{"compound": "MoCo2NiSi5", "space_group": "Cm, no. 8", "method": "MACE-MPA-0 (machine-learned potential)", "shear modulus (Hill average) [GPa]": 66.50, "Young's modulus (Hill average) [GPa]": 177.3, "Poisson's ratio (Hill average)": 0.333, "longitudinal speed of sound in a polycrystal [km/s]": 6.905, "transverse speed of sound in a polycrystal [km/s]": 3.454, "elastic Debye temperature [K]": 482.5}
{"compound": "Li4MgP2", "space_group": "R-3m, no. 166", "method": "MACE-MPA-0 (machine-learned potential)", "shear modulus (Hill average) [GPa]": 15.42, "Young's modulus (Hill average) [GPa]": 40.50, "elastic constant C11 [GPa]": 75.95, "elastic constant C12 [GPa]": 18.44, "elastic constant C13 [GPa]": 10.48, "elastic constant C33 [GPa]": 95.56}
{"compound": "La2In2Ge2O", "space_group": "I4/mmm, no. 139", "method": "SevenNet-0 (machine-learned potential)", "shear modulus (Hill average) [GPa]": 24.48, "Young's modulus (Hill average) [GPa]": 63.52, "elastic constant C11 [GPa]": 87.07, "elastic constant C12 [GPa]": 22.56, "elastic constant C13 [GPa]": 34.80, "elastic constant C33 [GPa]": 122.7}
{"compound": "ordered K2Au2Sn0.5Si0.5", "space_group": "C2, no. 5", "method": "PET-MAD-S 1.6 (machine-learned potential)", "shear modulus (Hill average) [GPa]": 11.55, "Young's modulus (Hill average) [GPa]": 30.64, "Poisson's ratio (Hill average)": 0.326, "longitudinal speed of sound in a polycrystal [km/s]": 2.624, "transverse speed of sound in a polycrystal [km/s]": 1.333, "elastic Debye temperature [K]": 146.7}
{"compound": "HfPt7", "space_group": "Fm-3m, no. 225", "method": "GFN1-xTB (tight binding)", "shear modulus (Hill average) [GPa]": 14.54, "Young's modulus (Hill average) [GPa]": 42.25, "elastic constant C11 [GPa]": 166.8, "elastic constant C12 [GPa]": 140.4, "elastic constant C44 [GPa]": 15.49, "Poisson's ratio (Hill average)": 0.453}
{"compound": "tetragonal LiYO2", "space_group": "I41/amd, no. 141", "method": "MACE-MPA-0 (machine-learned potential)", "shear modulus (Hill average) [GPa]": 24.02, "Young's modulus (Hill average) [GPa]": 65.81, "elastic constant C11 [GPa]": 172.1, "elastic constant C12 [GPa]": 171.7, "elastic constant C13 [GPa]": 69.64, "elastic constant C33 [GPa]": 56.69}
{"compound": "ordered Sn1.5Si1.5N4", "space_group": "C2, no. 5", "method": "PET-OMat-S+D3(BJ) (machine-learned potential)", "shear modulus (Hill average) [GPa]": 74.76, "Young's modulus (Hill average) [GPa]": 196.1, "Poisson's ratio (Hill average)": 0.312, "Vickers hardness (empirical estimate) [GPa]": 11.29, "longitudinal speed of sound in a polycrystal [km/s]": 7.126, "transverse speed of sound in a polycrystal [km/s]": 3.727}
{"compound": "Zn6Te5O", "space_group": "I222, no. 23", "method": "MACE-MPA-0 (machine-learned potential)", "shear modulus (Hill average) [GPa]": 22.75, "Young's modulus (Hill average) [GPa]": 59.91, "Poisson's ratio (Hill average)": 0.317, "longitudinal speed of sound in a polycrystal [km/s]": 3.700, "transverse speed of sound in a polycrystal [km/s]": 1.917, "elastic Debye temperature [K]": 223.4}
{"compound": "Ba2OsN2", "space_group": "I4/mmm, no. 139", "method": "DFT (PBEsol)", "shear modulus (Hill average) [GPa]": 26.33, "Young's modulus (Hill average) [GPa]": 69.64, "elastic constant C11 [GPa]": 97.71, "elastic constant C12 [GPa]": 49.26, "elastic constant C13 [GPa]": 41.65, "elastic constant C33 [GPa]": 130.9}
{"compound": "CoB2SnO6", "space_group": "R-3, no. 148", "method": "PET-OMat-S (machine-learned potential)", "shear modulus (Hill average) [GPa]": 72.74, "Young's modulus (Hill average) [GPa]": 186.4, "elastic constant C11 [GPa]": 312.9, "elastic constant C12 [GPa]": 108.5, "elastic constant C13 [GPa]": 77.88, "elastic constant C33 [GPa]": 180.1}
{"compound": "NiTe5", "space_group": "Cmmm, no. 65", "method": "PET-OMat-S (machine-learned potential)", "shear modulus (Hill average) [GPa]": 9.10, "Young's modulus (Hill average) [GPa]": 23.30, "Poisson's ratio (Hill average)": 0.280, "longitudinal speed of sound in a polycrystal [km/s]": 2.199, "transverse speed of sound in a polycrystal [km/s]": 1.215, "elastic Debye temperature [K]": 127.9}
{"compound": "BaSnBi2", "space_group": "Cmcm, no. 63", "method": "MACE-MPA-0 (machine-learned potential)", "shear modulus (Hill average) [GPa]": 6.81, "Young's modulus (Hill average) [GPa]": 19.08, "Poisson's ratio (Hill average)": 0.402, "longitudinal speed of sound in a polycrystal [km/s]": 2.310, "transverse speed of sound in a polycrystal [km/s]": 0.936, "elastic Debye temperature [K]": 95.53}